Within r²SCAN, the complex formed by a substitutional Pt impurity and H at an interstitial site in c-Si (charge -1, C1 but nearly Cs symmetry, local vibrational mode: the highest of 3, mainly a stretch of Pt-H) (remark: the ground state's spin is unsure) is found to have a Δω_harm (H→D at the defect) of -585.2 cm⁻¹ and a harmonic H/D frequency ratio with the defect's H replaced by D of 1.411.

Within r²SCAN, the complex formed by Si-site C and Si-site Hf in β-Si₃N₄ (charge -3, C1 symmetry, local vibrational mode: the 2nd highest of 2 found about its light atoms) (remark: the defect has a further local mode, which wasn't calculated; may lie within the host's longitudinal optical band) is found to have a harmonic isotopic shift Δν relative to ¹²C on ¹³C labeling of the defect's C atom of -19.5 cm⁻¹ and an isotopic shift in harmonic frequency on replacing ¹⁴N with ¹⁵N at a site 1.43 Å from the defect's C of -13.2 cm⁻¹.